First-principles data

Q: What does HSE06 hybrid DFT give for the hydrogen–carbon complex (H_i–C_i) in 4H-SiC (4H polytype, charge 0, spin 1/2, about Cs symmetry, nucleus: C with 4 Si at 1.85 to 1.91 Å, 2.75 Å from the atom with the most spin, mean of 2 alike)?
A: The ¹³C isotropic hyperfine parameter a_iso is 29.5 MHz, the dipolar part of the ¹³C hyperfine interaction, (A∥ − A_iso)/2 is 2.91 MHz, the spin-up minus spin-down electron count in the atom's Voronoi cell is 0.029 electrons, the Ns↑ − Ns↓ in the atom's PAW sphere is 0.004 electrons and the spin-up minus spin-down p occupation in the atom's PAW sphere is 0.013 electrons.